{"compound": "BiVP2Br2", "space_group": "#187", "method": "PBE+D3(BJ)", "density of states within about 0.2 eV of the Fermi level [states/eV per atom]": 0.550}
{"compound": "Nb2W2Mo", "space_group": "I4/mmm", "method": "SCAN", "density of states within about 0.2 eV of the Fermi level [states/eV per atom]": 0.508}
{"compound": "platinum (Pt)", "space_group": "#229", "method": "DFT (PBE)", "density of states within about 0.2 eV of the Fermi level [states/eV per atom]": 1.015, "mean Fermi velocity [10⁵ m/s]": 6.528, "energy relative to the fcc structure [meV/atom]": 105.1}
{"compound": "TiReS2Se2", "space_group": "#160", "method": "optB88-vdW", "density of states within about 0.2 eV of the Fermi level [states/eV per atom]": 0.681}